Q: What does r2SCAN + spin-orbit coupling give for La4Si4I3 (C2/m) (r2SCAN structure, axes b < c < a) (remark: without dispersion, so weakly bound layers or chains may lie too far apart)?
A: The average Fermi velocity is 4.05 ×10⁵ m/s.

Task: estimate the HSE06 + Boltzmann transport with a constant relaxation time result for Zr2CuGe4 (No. 63) (r2SCAN structure, axes c < a < b) (remark: the same calculation in r2SCAN missed its lab check on Hall coefficients for a constant mean free path; so anisotropic that a polycrystal's value can lie far from the mean).
Answer: ordinary Hall effect (OHE) coefficient in a weak a-axis magnetic field at 295 K (negative for electrons) 10.0 ×10⁻¹⁰ m³/C, ordinary Hall effect (OHE) coefficient in a weak b-axis magnetic field at 295 K (negative for electrons) 1.33 ×10⁻¹⁰ m³/C, ordinary part of the weak-field Hall coefficient at 295 K for H//c (RH < 0 if electron-like) 10.1 ×10⁻¹⁰ m³/C and directionally averaged low-field Hall coefficient R0 at T = 295 K 7.16 ×10⁻¹⁰ m³/C

Q: What does LAK on r2SCAN geometries give for a Ga atom (bonded to 4 O at 1.82 to 1.94 Å) in amorphous phase of In-Ga-Zn-O with 1:2:1 cation stoichiometry (defect-free, quenched sample 3) (remark: such values missed their lab check; a learned potential made the glass)?
A: The ⁷¹Ga QCC (C_Q) is 20.2 MHz.

Q: What does r2SCAN give for tantalum solute at the Σ3[1-10](112) symmetrical tilt grain boundary in body-centered cubic molybdenum (one solute atom per 0.73 nm²) (remark: not checked against measurements)?
A: The free-surface segregation energy, ΔE_seg^FS, relative to substitutional solute in bulk Mo, with the solute where cleavage leaves it (negative = segregation favored) is 0.24 eV.

Q: What does RPBE ΔSCF on r2SCAN+rVV10 geometries give for a surface Ru atom (bonded to 6 Al and 4 Ru, and to Al of the adsorbate; level with the adsorbate-free surface's top heavy atom) beside reacted AlMe2Cl (split into C2H6Al (on Ru) and Cl (on Al and Ru)) on bare RuAl (110) substrate (coverage 1.00 per nm²) (remark: its lab check passed, but had no case like this; its calibration, in a metal, may not carry over; other products may be lower)?
A: The Ru 3d5/2 binding energy (referenced to the Fermi level, calibrated to one measured line) is 278.67 eV.

Task: estimate the r2SCAN result for Br-substituted ZnO (P63mc, O-site dopant fraction 2.78%, dopant concentration 1.2×10²¹ cm⁻³) (periodic array of neutral dopants, at the undoped r2SCAN lattice, no spin-orbit coupling) (remark: the same calculation in HSE06 missed its lab check).
Answer: calculated ΔEg (undoped host, same electron density, jellium background) -0.025 eV, upward shift of the absorption onset energy (pristine host, same electron density, uniform neutralising background) 1.335 eV, m*_opt (undoped host + jellium, same electron concentration) 0.469 mₑ and unscreened plasma frequency of the undoped host with the same number of electrons in a jellium background 1.86 eV

Task: estimate the scalar-relativistic r2SCAN result for a neutral Ge atom interacting with a neutral Tc atom in vacuum (lowest electronic state found).
Answer: E_HOMO at R = 0.7 Å -4.00 eV, E_HOMO at R = 0.8 Å -4.00 eV, E_HOMO at R = 0.9 Å -3.94 eV, E_HOMO at R = 1 Å -3.89 eV, E_HOMO at R = 1.1 Å -3.90 eV and E_HOMO at R = 1.2 Å -3.78 eV

Task: estimate the r2SCAN on r2SCAN+rVV10 geometries result for one Ar atom in Si40O70 model of amorphous SiOₓ with x = 1.75 (remark: not checked against measurements; the glass is a bond-switching model).
Answer: ΔE_sol (free gas → lowest-energy site, negative if exothermic, median over 5 cells) -0.09 eV

Q: What does PBE0-D3(BJ)//ωB97X-D3(BJ) give for dissociative electron ionisation of an isolated GeF2I2 molecule giving neutral GeFI2, F⁺ and 2 outgoing electrons (remark: not checked against measurements)?
A: The thermochemical threshold Eth(0 K) is 22.19 eV.

Q: What does HSE06//r2SCAN+rVV10 give for the reaction OH(surface) + 1/2 Br2(g) → Br(surface) + 1/2 O2(g) + 1/2 H2(g) on hydroxylated m-ZrO2 (-111) surface, bridging OH density 4.5 nm⁻², following replacement of 4.5 OH nm⁻² by Br (1.33 nm² cell) (remark: not checked against measurements)?
A: The average reaction energy from zero to this coverage is 1.71 eV.

Task: estimate the DD-PBE0 on HSE06 geometries result for N_{i} in ZnO (charge +2, spin 1/2, about Cs symmetry, nucleus: O with 1 N at 1.36 Å and 1 Zn at 2.04 Å, 1.36 Å from the atom with the most spin) (remark: this charge is never the stable one).
Answer: a_iso(¹⁷O) -16.4 MHz, uniaxial hyperfine constant b of the oxygen-17 nucleus (A∥ = a + 2b) -25.3 MHz, nuclear quadrupole coupling constant of ¹⁷O -11.4 MHz and atomic spin population (Voronoi partitioning) 0.132 electrons

Task: estimate the ωB97M-V/SMD//B3LYP-D4 result for aqueous Si-O scission with H3PO4 as the etching species (Si(OSiH3)(OH)F-OSiH3 cluster for SiO2) (3 further explicit waters, etchant at 1 mol/L, associative path) (remark: this method missed its lab check; the change with temperature is unreliable).
Answer: ΔG‡ at 80 °C (maximum rise in G from the reactants or any prior minimum) 66.8 kJ/mol, base-10 logarithm of the per-bond Eyring rate in s⁻¹ at 80 °C and an etchant concentration of 1 mol L⁻¹ 3.0, ΔG‡ at 160 °C (maximum rise in G from the reactants or any prior minimum) 85.6 kJ/mol and base-10 logarithm of the per-bond Eyring rate in s⁻¹ at 160 °C and an etchant concentration of 1 mol L⁻¹ 2.6

Q: What does rev-vdW-DF2 give for NbOCl3 in solid form (chain structure, space group P-421m, 4 formula units per primitive cell) (remark: this method missed its lab check on differences between like compounds; melting and decomposition are ignored; the crystal's vibrations may need more k-points; this functional's sublimation energies depend on the pseudopotentials)?
A: The log10 of the vapor pressure in Pa at 25 °C is -4.9, the log10 of the vapor pressure in Pa at 125 °C is 0.2, the log10 of the vapor pressure in Pa at 175 °C is 1.9, the log10 of the vapor pressure in Pa at 225 °C is 3.2 and the sublimation temperature at 1 Torr vapor pressure is 455 K.

Task: estimate the rev-vdW-DF2 result for the reaction Ni(Me-amd)* → Ni* + Me-amd* on Al/Ni-terminated NiAl(110) precovered with 12.8 Al per nm² (0.94 nm² cell, Me-amd: N,N'-dimethylacetamidinate) (remark: this method puts whole depositions too far uphill).
Answer: reaction energy E_rxn, non-interacting separate adsorbates -0.36 eV

Q: What does r2SCAN+rVV10 give for Sn(NMe2)4 adsorbed on chlorinated rutile TiO2(110), with 2.6 terminal Cl and 2.6 bridging Cl per nm² (coverage 0.87 per nm², intact) (remark: not checked against measurements; the gap nearly closes, so it's sensitive to the cell and method; depends on the slab's thickness; a bond of the surface opens)?
A: The ΔE_ads (negative means binding) is -1.22 eV.

Q: What does LDA give for Sc-doped wurtzite AlN with Sc on 16.7% of cation sites ((0001) film at +3% biaxial strain, one quasi-random Al40Sc8N48 cell, single domain) (remark: not checked against measurements)?
A: The piezoelectric stress constant e33 is 3.22 C/m², the piezoelectric stress constant e31 is -0.67 C/m², the piezoelectric stress constant e15 is -0.13 C/m² and the effective e31 of a clamped film is -2.93 C/m².